DFT results

When Sc solute at the Σ5(210)[001] STGB in fcc Cu (X_Cu substitutional at the GB, distance to GB plane 1.7 Å, one X atom per 0.86 nm²) is calculated with r2SCAN meta-GGA (remark: this method missed its lab check), the segregation energy relative to a substitutional site in bulk Cu (negative = favorable segregation) is -0.89 eV.
When interfacial Ta in the Cu(111)/Ti-TiN(111) coincidence interface (Ti-terminated TiN) (Γ = 1/0.66 atoms/nm², 4:3 interface supercell, twisted by 30°, TiN lattice strained -2.4% and -2.4%) is calculated with r2SCAN meta-GGA (remark: not checked against measurements; an idealized interface, with no sites tried inside the TiN), the segregation energy at the most stable site, relative to a substitutional site in bulk Cu (negative = favorable segregation) is -0.51 eV.